| compound | case | functional | remark | result |
|---|---|---|---|---|
| interfacial diffusion of Mg along the N-terminated Rh(111)–TiN(111) coincidence boundary | coincidence-site match of 16:13 surface cells, θ = 13.9°, TiN strain -0.4%, -0.4% | GGA-PBEsol | the same calculation in r2SCAN missed its lab check; an idealized interface | energy difference between substitutional Mg and the most stable state of Mg there 0.00 eV; relative stability of the Mg_Rh–V_Rh pair (energy above the most stable Mg state there) 0.68 eV |
| Mg diffusion along the coincidence interface of Rh(111) with O-terminated α-quartz SiO$_{2}$(0001) | coincidence-site match of 13:4 surface cells, θ = 13.9°, SiO$_{2}$ strain -1.5%, -1.5% | RPBE | the same calculation in r2SCAN missed its lab check; an idealized interface; a lower state lies just beyond the searched zone | energy difference between substitutional Mg and the most stable state of Mg there 0.00 eV |
| interfacial diffusion of Mg along the Ti-terminated Ir(111)–TiN(111) coincidence boundary | coincidence-site match of 16:13 surface cells, θ = 13.9°, TiN strain 0.8%, 0.8% | GGA-PBEsol | the same calculation in r2SCAN missed its lab check; an idealized interface | energy difference between substitutional Mg and the most stable state of Mg there 0.00 eV |
| Mg diffusion along the coincidence interface of Cu(111) with N-terminated wurtzite AlN(000-1) | coincidence-site match of 13:9 surface cells, θ = 13.9°, AlN strain -2.2%, -2.2% | r²SCAN | this method missed its lab check; an idealized interface; the cell's two interfaces act on each other across the thin layer | energy difference between substitutional Mg and the most stable state of Mg there 0.00 eV; relative stability of the Mg_Cu–V_Cu pair (energy above the most stable Mg state there) 0.43 eV; relative energy of the Mg interstitial or interstitialcy, referenced to the most stable Mg state there 0.01 eV |